compound & symmetry & system & theory & remark & result \\
\hline
BN & F-43m & interstitial N, charge 0, spin 1/2, about D2 symmetry, nucleus: B with 4 N at 1.56 to 1.58 Å, 2.87 Å from the atom with the most spin, mean of 4 alike & hybrid DFT (HSE06) & - & nuclear quadrupole coupling constant of ¹¹B -0.14 MHz; net unpaired spin inside the atomic Voronoi polyhedron 0.000 electrons \\
beta-Si3N4 & P63/m & B on Si's site, charge 0, spin 1/2, about Cs symmetry, nucleus: B with 4 N at 1.57 to 1.74 Å, part of the defect, 1.74 Å from the atom with the most spin & hybrid DFT (HSE06) & - & nuclear quadrupole coupling constant of ¹¹B 1.25 MHz; η$_{Q}$ 0.00; net unpaired spin inside the atomic Voronoi polyhedron -0.011 electrons; s contribution to the site's PAW-sphere spin magnetisation -0.003 electrons; net p-electron spin within the atom's projector augmented-wave sphere -0.011 electrons \\
α-quartz silicon dioxide & - & nearest-neighbor $\mathrm{B_{Si}}$–$\mathrm{Ge_{Si}}$ pair, charge +1, spin 1, about C1 symmetry, nucleus: B with 4 O at 1.41 to 1.46 Å, part of the defect, 1.46 Å from the atom with the most spin & hybrid DFT (HSE06) & HSE06, which gave the structure, may spread the hole too far & nuclear quadrupole coupling constant of ¹¹B -0.68 MHz; η$_{Q}$ 0.34; net unpaired spin inside the atomic Voronoi polyhedron -0.035 electrons; s contribution to the site's PAW-sphere spin magnetisation -0.009 electrons; net p-electron spin within the atom's projector augmented-wave sphere -0.028 electrons \\
wurtzite AlN & P63mc & B on Al's site, charge +1, spin 1/2, about Cs symmetry, nucleus: B with 3 N at 1.53 Å, part of the defect, 2.7 Å from the atom with the most spin & hybrid DFT (HSE06) & - & nuclear quadrupole coupling constant of ¹¹B 3.72 MHz; η$_{Q}$ 0.00; net unpaired spin inside the atomic Voronoi polyhedron 0.002 electrons; net p-electron spin within the atom's projector augmented-wave sphere -0.005 electrons \\